First-principles data

With PBE+D3(BJ), we obtain for a neutral Sn vacancy (VSn) (site 2 of 3) in HfSn3S8 (No. 1) (24 atoms/cell) a theoretical energy of the lowest unoccupied state relative to the highest occupied state of 0.000 eV. Calculations on a neutral Hf vacancy (VHf) in a sheet of HfS2 (36 atoms/cell) with HSE06 (remark: doubtful: the step to a band edge, which was taken from another method's bands, may not hold here) yield a theoretical energy of the lowest unoccupied state relative to the highest occupied state of 0.000 eV.